Simulation summary

rhombohedral Au2SnSb (space group R-3m) by r2SCAN (remark: without LO-TO splitting) => maximum zone-center phonon frequency (no LO-TO splitting) 113 cm^-1